Compound, System, Method, Remark, Result
clean (110) facet of W, "reaction C4H7O* + H2O → C4H8O + OH* at a full inhibitor layer of butanoic acid (bound by nPrCOOH → C4H7O* + O* + ½ H2; 4.0 per nm²), 1.48 nm² supercell", r2SCAN+rVV10, -, lower limit of the transition-state imaginary frequency 924 cm^-1; ZPE(TS) − ZPE(separated reactants) -0.01 eV
a-MoO3 surface (4.1 OH nm⁻²) representing the native oxide of molybdenum, "reaction Hf(MeCp)2Me2 → C14H19Hf* + H* (by C-H scission; Hf(MeCp)2Me2 = dimethylbis(methylcyclopentadienyl)hafnium), 1.46 nm² supercell", r2SCAN+rVV10, an unconfirmed saddle; one patch of a glass that a learned potential made, lower limit of the transition-state imaginary frequency 419 cm^-1
a-HfO2 slab with 6.7 surface OH per nm², "reaction C2H5* + H2O → C2H6O + H* at a full inhibitor layer of iodoethane (bound by EtI → C2H5* + I*; 1.7 per nm²), 1.19 nm² supercell", r2SCAN+rVV10, one patch of a glass that a learned potential made, lower limit of the transition-state imaginary frequency 456 cm^-1; ZPE(TS) − ZPE(separated reactants) 0.14 eV